* Mg4InGa (#12): DFT (r2SCAN) formation energy -0.1 eV per atom
* Tl2InPaSe4 (#10): r2SCAN+rVV10 formation energy -0.9 eV per atom
* ZrTaMn4 (R3m): DFT (r2SCAN) formation energy -0.1 eV per atom
* AgGaAl (#107): DFT (r2SCAN) formation energy 0.1 eV per atom
* SrLa2Ag2Al7 (#166): DFT (r2SCAN) formation energy -0.4 eV per atom
* Sc8Rh (#139): DFT (r2SCAN) formation energy -0.1 eV per atom
* Fe2TiO4 (#15): r2SCAN+U formation energy -2.3 eV per atom [measured: Fe2TiO4 (Fd-3m): formation enthalpy = -1515 kJ/mol (298 K)]
* Pt2Bi3Sb (#4): r2SCAN+rVV10 formation energy -0.3 eV per atom
* KMg2ReN4 (Pmn21): DFT (r2SCAN) formation energy -0.7 eV per atom
* Y3Pd (#63): DFT (r2SCAN) formation energy -0.5 eV per atom
* La5AuGe2 (#140): DFT (r2SCAN) formation energy -0.7 eV per atom
* SrAcON (#123): DFT (r2SCAN) formation energy -2.1 eV per atom
* AgSbSe3 (#12): r2SCAN+rVV10 formation energy -0.1 eV per atom
* LaGa3 (#194): DFT (r2SCAN) formation energy -0.7 eV per atom
* TlLu(CO3)2 (C2/c): DFT (r2SCAN) formation energy -2.1 eV per atom
* Mg8Ni2In (#12): DFT (r2SCAN) formation energy -0.1 eV per atom
* Y6AuIn5 (#65): DFT (r2SCAN) formation energy -0.6 eV per atom
* Mg2Ni12P7 (#147): DFT (r2SCAN) formation energy -0.6 eV per atom
* La3PdGa3Ge2 (P-62m): DFT (r2SCAN) formation energy -0.8 eV per atom
* Ca2IrPdP2 (#26): DFT (r2SCAN) formation energy -1.1 eV per atom
* La2RhAgAu (#11): DFT (r2SCAN) formation energy -0.7 eV per atom
* KGe3As3 (#62): r2SCAN+rVV10 formation energy -0.2 eV per atom
* Fr6Be8O11 (P-1): DFT (r2SCAN) formation energy -2.3 eV per atom
* Zr5FeBi2 (#55): DFT (r2SCAN) formation energy -0.3 eV per atom
* KCa2AtO6 (#146): DFT (r2SCAN) formation energy -1.8 eV per atom
* Cs3KPb2F9 (#164): DFT (r2SCAN) formation energy -2.7 eV per atom
* CaLa2PdIn3Ge2 (#38): DFT (r2SCAN) formation energy -0.8 eV per atom
* FeNi4Ru (P-1): DFT (r2SCAN) formation energy 0.0 eV per atom
* ZrTi5C3 (#12): DFT (r2SCAN) formation energy -0.7 eV per atom
* Pd6PtBi (#123): DFT (r2SCAN) formation energy -0.1 eV per atom
* CsKCuBr4 (P21/m): r2SCAN+rVV10 formation energy -1.3 eV per atom
* Ba2ScTaSe6 (#166): r2SCAN+rVV10 formation energy -1.7 eV per atom